First-principles data

| Formula | Space group | Theory | Result |
|---|---|---|---|
| LaRuZn | P-62m, hexagonal | r2SCAN | absorption of a small sphere in water (400 to 700 nm) 13 μm²/μm³; absorption of a small sphere in water (700 to 1350 nm) 3.1 μm²/μm³ |
| La<sub>2</sub>PdAu<sub>2</sub> | C2/m, monoclinic | r2SCAN | states at the Fermi level per eV per atom of its element (La 5d) 0.84; states at the Fermi level per eV per atom of its element (La 4f) 0.088; states at the Fermi level per eV per atom of its element (Pd 4d) 0.098; states at the Fermi level per eV per atom of its element (Au 5d) 0.049 |
| C18H18N2O2 | P-1 | r²SCAN+rVV10 | mean Bader basin volume (C) 10.1 Å³; mean Bader basin volume (H) 6.1 Å³; mean Bader basin volume (O) 17.8 Å³; mean Bader basin volume (N) 14.5 Å³ |
| Ca<sub>2</sub>Au<sub>3</sub>GaAl<sub>4</sub> | P-4m2, tetragonal | r2SCAN | interband ε2 (0.5 eV) 79; interband ε2 (0.75 eV) 34; interband ε2 (1 eV) 31; interband ε2 (1.25 eV) 20; interband ε2 (1.5 eV) 15; interband ε2 (2 eV) 17 |